{"compound": "rhombohedral BaTiO3", "system": "point defect Ca(Ti)", "method": "DD-RSH-CAM", "distance from the Ca atom to its nearest neighbour, O (charge 0) [Å]": 2.22, "displacement of the Ca atom from the lattice site (charge 0) [Å]": 0.16, "distance from the Ca atom to its nearest neighbour, O (charge -2) [Å]": 2.24, "displacement of the Ca atom from the lattice site (charge -2) [Å]": 0.14}